Simulation summary

## Gd2CdS4 (space group Fd-3m)
r2SCAN+rVV10 shifted to the HSE06 gap results
static refractive index n(0): 2.38
electronic part of the relative permittivity (εel): 5.68
refractive index n (λ = 589 nm): 2.56
energy at which direct absorption first reaches 1 per micrometre: 2.87 eV
theoretical absorption onset energy minus bandgap: 0.88 eV
energy at which direct absorption first reaches 10 per micrometre: 3.55 eV

## In7AlAs8 (space group F-43m)
r2SCAN+rVV10 shifted to the HSE06 gap results
static refractive index n(0): 3.33
electronic part of the relative permittivity (εel): 11.1
refractive index n (λ = 589 nm): 3.77
energy at which direct absorption first reaches 1 per micrometre: 0.76 eV
theoretical absorption onset energy minus bandgap: 0.06 eV
energy at which direct absorption first reaches 10 per micrometre: 2.22 eV

## Ce3AgS6 (space group Cmc2_1)
r2SCAN shifted to the HSE06 gap results
static refractive index n(0): 4.10
electronic part of the relative permittivity (εel): 16.8
refractive index n (λ = 589 nm): 2.89
Δn(λ → ∞): 2.139
birefringence at a wavelength of 589 nm: 0.324
energy at which direct absorption first reaches 1 per micrometre: 0.26 eV

## Ba2(C2HO4)2(C2O4)·2H2O (space group P2_1/c)
r2SCAN+rVV10 shifted to the HSE06 gap results
static refractive index n(0): 1.59
electronic part of the relative permittivity (εel): 2.54
refractive index n (λ = 589 nm): 1.61
Δn(λ → ∞): 0.100
birefringence at a wavelength of 589 nm: 0.108
Vd: 54

## Dy2Zn(SO4)2(TeO3)2 (space group P-1)
r2SCAN shifted to the HSE06 gap results
static refractive index n(0): 1.81
electronic part of the relative permittivity (εel): 3.28
refractive index n (λ = 589 nm): 1.84
Δn(λ → ∞): 0.082
birefringence at a wavelength of 589 nm: 0.090
Vd: 46

## Na2LiAsS4 (space group I-42m)
r2SCAN shifted to the HSE06 gap results
static refractive index n(0): 2.17
electronic part of the relative permittivity (εel): 4.71
refractive index n (λ = 589 nm): 2.26
Δn(λ → ∞): 0.077
birefringence at a wavelength of 589 nm: 0.095
energy at which direct absorption first reaches 1 per micrometre: 3.51 eV

## Li3TbY2S6 (space group C2/m)
r2SCAN shifted to the HSE06 gap results
static refractive index n(0): 2.31
electronic part of the relative permittivity (εel): 5.35
refractive index n (λ = 589 nm): 2.43
Δn(λ → ∞): 0.089
birefringence at a wavelength of 589 nm: 0.108
Vd: 15

## KPdPaTe3 (space group Cmcm)
r2SCAN+rVV10 shifted to the HSE06 gap results
static refractive index n(0): 3.15
electronic part of the relative permittivity (εel): 9.90
refractive index n (λ = 589 nm): 3.53
Δn(λ → ∞): 0.678
birefringence at a wavelength of 589 nm: 0.672
energy at which direct absorption first reaches 1 per micrometre: 1.44 eV

## BaLuCuSe2S (space group Cmcm)
r2SCAN shifted to the HSE06 gap results
static refractive index n(0): 2.52
electronic part of the relative permittivity (εel): 6.34
refractive index n (λ = 589 nm): 2.69
Δn(λ → ∞): 0.059
birefringence at a wavelength of 589 nm: 0.067
energy at which direct absorption first reaches 1 per micrometre: 2.59 eV

## PbSn2Se2S (space group Fmm2)
r2SCAN+rVV10 shifted to the HSE06 gap results
static refractive index n(0): 6.14
electronic part of the relative permittivity (εel): 37.7
refractive index n (λ = 589 nm): 5.02
Δn(λ → ∞): 0.331
birefringence at a wavelength of 589 nm: 0.633
energy at which direct absorption first reaches 1 per micrometre: 0.29 eV

## Sr5As2OSe (space group Cmc2_1)
r2SCAN+rVV10 shifted to the HSE06 gap results
static refractive index n(0): 2.53
electronic part of the relative permittivity (εel): 6.38
refractive index n (λ = 589 nm): 2.88
Δn(λ → ∞): 0.053
birefringence at a wavelength of 589 nm: 0.247
energy at which direct absorption first reaches 1 per micrometre: 1.72 eV

## Ac2GeMoO8 (space group I-4)
r2SCAN shifted to the HSE06 gap results
static refractive index n(0): 2.00
electronic part of the relative permittivity (εel): 4.01
refractive index n (λ = 589 nm): 2.05
Δn(λ → ∞): 0.050
birefringence at a wavelength of 589 nm: 0.058
Vd: 31

## YInSeS (space group R3m)
r2SCAN+rVV10 shifted to the HSE06 gap results
static refractive index n(0): 2.82
electronic part of the relative permittivity (εel): 7.97
refractive index n (λ = 589 nm): 3.22
Δn(λ → ∞): 0.154
birefringence at a wavelength of 589 nm: 0.231
energy at which direct absorption first reaches 1 per micrometre: 2.62 eV

## C6H11N7O4 (space group P-1)
r2SCAN+rVV10 shifted to the HSE06 gap results
static refractive index n(0): 1.75
electronic part of the relative permittivity (εel): 3.06
refractive index n (λ = 589 nm): 1.79
Δn(λ → ∞): 0.389
birefringence at a wavelength of 589 nm: 0.439
Vd: 23

## SrGd2F8 (space group C2/m)
r2SCAN shifted to the HSE06 gap results
static refractive index n(0): 1.53
electronic part of the relative permittivity (εel): 2.33
refractive index n (λ = 589 nm): 1.53
Δn(λ → ∞): 0.026
birefringence at a wavelength of 589 nm: 0.027
Vd: 120

## Zn2GaSbO6 (space group R3)
r2SCAN shifted to the HSE06 gap results
static refractive index n(0): 1.97
electronic part of the relative permittivity (εel): 3.87
refractive index n (λ = 589 nm): 2.00
Δn(λ → ∞): 0.029
birefringence at a wavelength of 589 nm: 0.029
Vd: 35

## NaAsF6 (space group Fm-3m)
r2SCAN shifted to the HSE06 gap results
static refractive index n(0): 1.32
electronic part of the relative permittivity (εel): 1.73
refractive index n (λ = 589 nm): 1.32
Vd: 100
energy at which direct absorption first reaches 1 per micrometre: 8.96 eV
theoretical absorption onset energy minus bandgap: 0.84 eV

## BiZr3F15 (space group P-1)
r2SCAN shifted to the HSE06 gap results
static refractive index n(0): 1.61
electronic part of the relative permittivity (εel): 2.61
refractive index n (λ = 589 nm): 1.63
Δn(λ → ∞): 0.021
birefringence at a wavelength of 589 nm: 0.022
Vd: 58

## K3ScCl6 (space group P21/c)
r2SCAN+rVV10 shifted to the HSE06 gap results
static refractive index n(0): 1.67
electronic part of the relative permittivity (εel): 2.78
refractive index n (λ = 589 nm): 1.69
Δn(λ → ∞): 0.010
birefringence at a wavelength of 589 nm: 0.011
Vd: 39

## CeAlH6 (space group R-3m)
r2SCAN shifted to the HSE06 gap results
static refractive index n(0): 2.12
electronic part of the relative permittivity (εel): 4.49
refractive index n (λ = 589 nm): 2.18
Δn(λ → ∞): 0.028
birefringence at a wavelength of 589 nm: 0.027
Vd: 25

## CaLaMnCrO6 (space group Pc)
r2SCAN+U shifted to the HSE06 gap results
static refractive index n(0): 2.30
electronic part of the relative permittivity (εel): 5.29
refractive index n (λ = 589 nm): 2.40
Δn(λ → ∞): 0.009
birefringence at a wavelength of 589 nm: 0.010
energy at which direct absorption first reaches 1 per micrometre: 3.50 eV

## Tl3TbAc2Te6 (space group C2/m)
r2SCAN+rVV10 shifted to the HSE06 gap results
static refractive index n(0): 2.88
electronic part of the relative permittivity (εel): 8.27
refractive index n (λ = 589 nm): 3.30
Δn(λ → ∞): 0.012
birefringence at a wavelength of 589 nm: 0.005
energy at which direct absorption first reaches 1 per micrometre: 2.41 eV

## U3O7F (space group Amm2)
r2SCAN+U shifted to the HSE06 gap results
static refractive index n(0): 2.10
electronic part of the relative permittivity (εel): 4.41
refractive index n (λ = 589 nm): 2.17
Δn(λ → ∞): 0.162
birefringence at a wavelength of 589 nm: 0.168
Vd: 22

## C8H5FeNO2S (space group P2_1/m)
r2SCAN+rVV10 shifted to the HSE06 gap results
static refractive index n(0): 1.83
electronic part of the relative permittivity (εel): 3.35
refractive index n (λ = 589 nm): 1.87
Δn(λ → ∞): 0.144
birefringence at a wavelength of 589 nm: 0.170
Vd: 28